First-principles data

GaMe3 adsorbed on Si(100)-(2×1), with one OH and one H on each dimer, and every OH on the same side of the row, undissociated, 0.85 molecules/nm² | r²SCAN+rVV10 | net Bader charge of the adsorbate -0.04 e | adsorbate-induced shift of the vacuum level 0.38 eV
SiMe3F adsorbed on Ru(0001), with a full layer of H in fcc hollows, undissociated, 0.99 molecules/nm² | r²SCAN+rVV10 | net Bader charge of the adsorbate -0.03 e | ΔΦ -0.51 eV
SiH2(NEt2)2 adsorbed on bare W(110), undissociated, 0.67 molecules/nm² | r²SCAN+rVV10 (remark: at best metastable, as a reacted form is lower in r2SCAN+rVV10) | net Bader charge of the adsorbate -0.58 e | ΔΦ -1.07 eV
HNEtMe adsorbed on α-cristobalite SiO2(101) with 2.4 OSiMe3 and 2.4 OH per nm², coverage 0.61 per nm², intact | r²SCAN+rVV10 (remark: distant slab atoms move, so it may depend on the cell's size; one of several forms of this termination) | net Bader charge of the adsorbate 0.09 e | adsorbate-induced shift of the vacuum level -0.34 eV
atomic C adsorbed on Si-terminated TaSi2(10-12) | rev-vdW-DF2 (remark: the surface itself rearranges) | net Bader charge of the adsorbate -1.65 e | Δφ on adsorption at 1.53 nm² per adsorbate 0.00 eV | maximum harmonic vibrational wavenumber of the adsorbate 752 1/cm
H2S on an a-Si3N4 slab with 4.3 F and 4.3 NH groups per nm², undissociated, 0.86 molecules/nm² | r²SCAN+rVV10 (remark: one small patch, and a learned potential made the glass; the surface is metastable, as it has a lower form) | net Bader charge of the adsorbate 0.02 e | adsorbate-induced shift of the vacuum level 0.18 eV
AlEt3 adsorbed on TiN(111), with a full layer of O in the places of the next N, undissociated, 1.08 molecules/nm² | r²SCAN+rVV10 (remark: an idealized termination; a bond of the surface opens) | net Bader charge of the adsorbate 0.38 e | ΔΦ -1.24 eV
SiCH3 adsorbed on Si-terminated C49-TiSi2(021) (axes a < c < b) | rev-vdW-DF2 | net Bader charge of the adsorbate -0.08 e | Δφ on adsorption at 1.36 nm² per adsorbate -0.37 eV | maximum harmonic vibrational wavenumber of the adsorbate 3027 1/cm
atomic oxygen adsorbed on iridium (111) with oxygen preadsorbed at 7.8 atoms/nm², simulation cell of 1.03 nm² in the surface plane | rev-vdW-DF2 | net Bader charge of the adsorbate -0.72 e | Δφ on adsorption 0.07 eV | maximum harmonic vibrational wavenumber of the adsorbate 502 1/cm
NH2 adsorbed on GaN(0001), with OH on three in four of the top Ga atoms and H2O on the rest, coverage 0.95 per nm², intact | r²SCAN+rVV10 (remark: the slab has an unscreened polarization field; the surface is metastable, as it has a lower form) | net Bader charge of the adsorbate 0.00 e | adsorbate-induced shift of the vacuum level -0.14 eV | absolute net spin population of the adsorbate from Hirshfeld analysis 0.92 Bohr magnetons
additional NH on Mo(110) already covered with 12.5 NH/nm², simulation cell of 1.12 nm² in the surface plane | rev-vdW-DF2 (remark: the layer rearranges into a higher form than its reference, and a lower one may exist) | net Bader charge of the adsorbate -0.91 e | Δφ on adsorption -0.05 eV | maximum harmonic vibrational wavenumber of the adsorbate 3247 1/cm
H2 adsorbed on Rh(111) precovered with 9.9 O per nm², 1.01 nm² cell | rev-vdW-DF2 (remark: the search may have missed a lower arrangement of the layer) | net Bader charge of the adsorbate 0.00 e | Δφ on adsorption -0.01 eV | maximum harmonic vibrational wavenumber of the adsorbate 4273 1/cm
EtOH adsorbed on hydroxylated α-Al2O3(0001), with 15.3 bridging OH per nm², undissociated, 0.73 molecules/nm² | r²SCAN+rVV10 | net Bader charge of the adsorbate -0.02 e | adsorbate-induced shift of the vacuum level 0.02 eV
SiH2CH3 adsorbed on Si-terminated MnP-type RhSi(011) (axes b < a < c) | rev-vdW-DF2 | net Bader charge of the adsorbate 0.27 e | Δφ on adsorption at 1.58 nm² per adsorbate -0.23 eV | maximum harmonic vibrational wavenumber of the adsorbate 3013 1/cm
cyclo[CH2CHCHCHCHCH] adsorbed on Al-terminated γ-TiAl(110) | rev-vdW-DF2 | net Bader charge of the adsorbate -0.74 e | Δφ on adsorption at 1.37 nm² per adsorbate -0.25 eV | maximum harmonic vibrational wavenumber of the adsorbate 3100 1/cm
cyclo[C(CH3)CH2CH2CH2CH2] adsorbed on Si-terminated ZrSi2(021) (axes c < a < b) | rev-vdW-DF2 | net Bader charge of the adsorbate -0.66 e | Δφ on adsorption at 0.92 nm² per adsorbate -0.72 eV | maximum harmonic vibrational wavenumber of the adsorbate 3005 1/cm